Computed values

r²SCAN+rVV10 gives MoSn2S2Se4 [C2/m] (remark: doubtful) a spin polarisation near the Fermi level of 59.73 %. GGA-PBEsol gives Fe₆CoNi [P6̄m2] (remark: doubtful) a spin polarisation near the Fermi level of -7.58 %. WC gives Rb₂KRuF₆ [Fm3̄m] a spin polarisation near the Fermi level of -99.99 % and a largest local spin magnetic moment μ_spin of 0.615 μ_B. rMS-RPBEl gives YCoF₆ [R3̄] (using the InCoF₆ cell parameters) a spin polarisation near the Fermi level of -100 % and a largest local spin magnetic moment μ_spin of 3.198 μ_B. GGA-PBEsol gives CaNiO₃ [Pm3̄m] a spin polarisation near the Fermi level of -64.27 %. GGA-PBEsol gives AgNi₂VS₄ [P4̄2m] a spin polarisation near the Fermi level of -45.44 %, a largest local spin magnetic moment μ_spin of 0.495 μ_B, a magnetocrystalline anisotropy energy (positive for an easy axis) of 0.026 meV/atom, a magnetocrystalline anisotropy energy per unit volume (positive values favor an easy axis) of 0.214 MJ/m³ and an orbital moment of the most magnetic element of 0.054 μ_B. HSE predicts that Ru3CoAgAl4 [Fmm2] (+3.6% biaxial strain in the (001) plane) has a spin polarisation near the Fermi level of -18.95 % and a largest local spin magnetic moment μ_spin of 2.372 μ_B. r²SCAN+rVV10 gives WRe₂S₄Se₂ [P6̄m2] (remark: doubtful) a spin polarisation near the Fermi level of 48.29 % and a largest local spin magnetic moment μ_spin of 0.598 μ_B. GGA-PBEsol gives Y₂Ni₃MnGe₄ [P4̄m2] (-2.4% (001) biaxial strain) (remark: doubtful) a spin polarisation near the Fermi level of 5.98 % and an E(ε) − E(0) of 9.108 meV/atom. GGA-PBEsol predicts that cubic SrVO3 [Pm-3m] (+4.5% shear strain between [110] and [001]) (remark: doubtful: the k-mesh, or the interpolation on it, may be too coarse) has a spin polarisation near the Fermi level of 13.67 % and a largest local spin magnetic moment μ_spin of 0.293 μ_B. HSE gives NaAu3MnTe4 [P-43m] a spin polarisation near the Fermi level of 42.30 % and a largest local spin magnetic moment μ_spin of 4.255 μ_B. GGA-PBEsol predicts that Ba₂DyBiO₆ [Fm3̄m] (4 GPa) has a spin polarisation near the Fermi level of -97.09 % and a largest local spin magnetic moment μ_spin of 4.898 μ_B. r²SCAN predicts that MnFe₅CoGe [P2/m] (+3% biaxial strain parallel to (100), zero out-of-plane strain) has a spin polarisation near the Fermi level of -38.83 %, a largest local spin magnetic moment μ_spin of 3.055 μ_B, an E(ε) − E(0) of 24.58 meV/atom and a mean in-plane stress σ∥ (positive = tensile) of 10.17 GPa. GGA-PBEsol gives BaFe₂SnO₆ [P4/mmm] a spin polarisation near the Fermi level of 7.18 % and a largest local spin magnetic moment μ_spin of 2.725 μ_B. GGA-PBEsol predicts that La₃VSb₅ [P6₃/mcm] has a spin polarisation near the Fermi level of 37.78 % and a largest local spin magnetic moment μ_spin of 1.333 μ_B. HSE predicts that MgMnCoPt [P4̄2m] (-1% (100) biaxial strain) (remark: doubtful: the cells may be in different spin or electronic states, so their differences needn't come from the stated change) has a spin polarisation near the Fermi level of -35.08 %, an E(ε) − E(0) of 0.582 meV/atom and a mean in-plane stress σ∥ (positive = tensile) of 0.024 GPa.